Calculated properties

Crystal	Space group	Case	Method	Strong-absorption onset (α = 10 μm⁻¹) [eV]	Power reflection coefficient at 589 nm [%]	Refractive index at 589 nm	Imaginary part of the refractive index at 589 nm	Refractive index at 193 nm	Imaginary part of the refractive index at 193 nm
O4SnSr2	P4_2/ncm, No. 138	-0.5% uniaxial strain along [001]	HSE06	5.667	8.677	1.835	0.000	2.175	0.232
Ca4Ga6O12S	I-43m, No. 217	-	DD-r²SCANH	6.672	5.682	1.626	0.000	1.950	0.079
Ga5H9	I4mm	at 0.5 GPa	evGW0@r²SCAN	5.071	10.99	1.992	0.000	3.024	1.330
Al2In3P3Sb2	Imm2, No. 44	on the lattice of In3Al2As3Sb2	PBEsol	1.669	41.39	4.288	1.142	0.882	2.224
orthorhombic perovskite O3ScY	-	-	TASK	6.145	10.69	1.972	0.000	2.792	0.411
GaHfLiPt	F-43m, No. 216	-	HSE12s	2.457	43.01	4.811	0.000	2.112	3.018
Se3Zr	P2_1/m, No. 11	+3% biaxial strain in the (001) plane	LAK	2.094	32.23	3.554	0.486	1.577	2.157
Bi2O5Pb	Cmc2_1, No. 36	-	mBJ	2.852	18.31	2.496	0.007	2.308	1.215